Formula; Case; Functional; Remark; Formation energy ΔE_f with respect to gaseous H2O and H2 [eV]; E_ads − E_ads(clean surface), positive if weaker [eV]
O adatom on the Ru(0001) surface with an initial CO areal density of 5.9 nm⁻²; simulation cell of 1.02 nm² in the surface plane; rev-vdW-DF2; this method missed its lab check on clean surfaces; -0.49; 0.15